Simulation summary

Q: What does r²SCAN + T-matrix and Boltzmann transport give for Si_Al in B3 AlAs (defects of charge +1 at 1×10²⁰ cm⁻³, 300 K, single-mode relaxation time approximation, no scattering by free electrons or holes) (remark: this method missed its lab check on dopants that give free carriers; the defect's scattering is probably a little low)?
A: The cut-off frequency below which phonon modes account for 50% of the lattice heat conduction is 2.2 THz and the MFP below which phonons contribute 50% of the lattice thermal conductivity is 360 nm.

Task: estimate the HSE06 on r²SCAN geometries result for an O atom (bonded to 1 In and 3 Zn at 1.90 to 2.18 Å) in non-crystalline In–Ga–Zn oxide with [In]:[Ga]:[Zn] = 2:1:3 (pristine structure from quench run 1) (remark: such values missed their lab check; a learned potential made the glass).
Answer: oxygen-17 quadrupolar coupling C_Q 3.17 MHz

Task: estimate the HSE06 ΔSCF on r²SCAN+rVV10 geometries result for an O atom (bonded to O and Si of the surface) of adsorbed atomic O on α-quartz SiO2(0001) with a geminal silanol density of 9.7 nm⁻² (θ = 0.70 nm⁻²) (remark: its lab check passed, but had no case like this; at best metastable, as a reacted form is lower; a bond of the surface opens; less sure, as electrons probably drifted into a level that the hole pulls down).
Answer: binding energy Eb of the oxygen 1s level with respect to the vacuum level of the surface without adsorbates (calibrated to one measured line) 539.10 eV and O 1s BE shift from the substrate signal 1.11 eV

Q: What does scalar-relativistic ωB97M-V give for an isolated neutral C–Au atom pair (lowest electronic state found, unrestricted calculation) (remark: unlike r2SCAN's)?
A: The net number of unpaired electrons at 0.5 Å is 1.

Q: What does r2SCAN give for the 102 O atoms in non-crystalline In–Ga–Zn oxide with [In]:[Ga]:[Zn] = 3:2:1 (pristine structure from quench run 2) (remark: such values missed their lab check; a learned potential made the glass)?
A: The average magnitude of the ¹⁷O quadrupole coupling constant C_Q over all O atoms is 3.79 MHz, the mean absolute ¹⁷O quadrupolar coupling constant C_Q over the 55 sites coordinated by 3 metal atoms is 4.83 MHz and the mean absolute ¹⁷O quadrupolar coupling constant C_Q over the 46 sites coordinated by 4 metal atoms is 2.61 MHz.

Q: What does harmonic transition-state theory on r²SCAN+rVV10//rev-vdW-DF2 give for the step BI* + H* → HI* + B* on the (321) facet of Mo (remark: the same calculation in rev-vdW-DF2 missed its lab check on barriers; only an estimate, as no saddle converged)?
A: The log10 of the forward rate constant in s⁻¹ at 200 °C, per site at unit coverages is 2.1, the log10 of the forward rate constant in s⁻¹ at 300 °C, per site at unit coverages is 4.1 and the log10 of the forward rate constant in s⁻¹ at 400 °C, per site at unit coverages is 5.6.

Q: What does r²SCAN-D4//ωB97X-D3(BJ) give for gaseous Sn(OH)(dmap) (name: (1-dimethylamino-2-propoxo)(hydroxo)tin) (remark: not checked against measurements)?
A: The IP_vert is 7.92 eV and the adiabatic ionization energy is 7.61 eV.

Q: What does r²SCAN-D4//ωB97X-D3(BJ) give for the gas-phase ion-pair formation e⁻ + AlMe2F → AlMe2⁺ + F⁻ + e⁻ (remark: not checked against measurements)?
A: The minimum energy thermochemically required for the reaction at 0 K is 9.76 eV.

Q: What does r²SCAN + spin-orbit coupling give for TaRuP (space group Pnma, orthorhombic) (DFT-r2SCAN optimised structure, b0 < a0 < c0)?
A: The specific Sharvin conductance, (111) plane is 0.190 ×10¹⁵ S/m².

Q: What does B3LYP-D4/C-PCM give for the third saddle point on the path by which HF cleaves the Si–N bond of the silicon nitride model compound Si(NH2)2F-NHSiH3 in water (1 further explicit water, etchant at 1 mol/L, associative path; at this point: Si-N breaks)?
A: The Si–N(leaving group) distance is 3.119 Å and the absolute value of the imaginary frequency is 66 cm⁻¹.

Q: What does PBEsol give for a (101) superlattice of rutile TiO2 and SnO2 (2 and 1 cation planes in turn, stress-free, space group P21/c, the ideal rutile cell's axes, single domain at 0 K and fixed strain) (remark: the same calculation in r2SCAN+rVV10 missed its lab check; the rutile cell can't hold a distortion that may lower it; undoped rutile TiO2 comes out much too soft)?
A: The secant permittivity along the layer normal between ±1 MV/cm is 31.8, the ΔP⊥ at an out-of-plane field of 1 MV/cm is 2.73 μC/cm2 and the stored energy density ∫E dP from 0 to 1 MV/cm normal to the layers is 1.36 J/cm³.

Task: estimate the r²SCAN with HSE06 band edges result for W on Hf's site in HfZrO4 (space group P-1) (an ordered alloy) (remark: such peaks were too low in GaN).
Answer: peak emission energy Eem for hole capture at charge +1 (if radiative) 2.10 eV